Ni1 O1 Zr3 (space group Cmcm, No. 63)
functional: r2SCAN
net magnetic moment: 0.00 μB per atom

RbIF2 (space group Pa-3)
functional: r2SCAN+rVV10
net magnetic moment: 0.00 μB per atom

wurtzite LiCl
functional: r2SCAN
net magnetic moment: 0.00 μB per atom

Cl2 Ge2 Se3 (space group Cm, No. 8)
functional: r2SCAN
net magnetic moment: 0.00 μB per atom

Li2 S4 Si1 Sn1 (space group I$\bar{4}$2m, No. 121)
functional: r2SCAN+rVV10
net magnetic moment: 0.00 μB per atom

S1 Se1 Sn1 (space group P$\bar{3}$m1, No. 164)
functional: r2SCAN+rVV10
net magnetic moment: 0.00 μB per atom

LiGaAl (space group I41/amd)
functional: r2SCAN
net magnetic moment: 0.00 μB per atom

NbSb2S2 (space group P-6m2)
functional: vdW-DF-cx
net magnetic moment: 0.00 μB per atom

Sb1 Sn1 (space group F$\bar{4}$3m, No. 216)
functional: r2SCAN+rVV10
net magnetic moment: 0.00 μB per atom

jacutingaite (HgPt$_{2}$Se$_{3}$)
functional: r2SCAN
net magnetic moment: 0.00 μB per atom

ThAuAl (space group P-62m)
functional: r2SCAN
net magnetic moment: 0.00 μB per atom

Mg1 N6 (space group Pnnm, No. 58)
functional: r2SCAN
net magnetic moment: 0.00 μB per atom

Ca2 Hg1 Te1 (space group Cmcm, No. 63)
functional: r2SCAN
net magnetic moment: 0.13 μB per atom

Ca1 F1 H1 O1 (space group P2$_{1}$/m, No. 11)
functional: r2SCAN
net magnetic moment: 0.00 μB per atom

H2 K2 Pd1 (space group I4/mmm, No. 139)
functional: r2SCAN
net magnetic moment: 0.00 μB per atom

K2O2 (space group P63/mmc)
functional: r2SCAN+rVV10
net magnetic moment: 0.00 μB per atom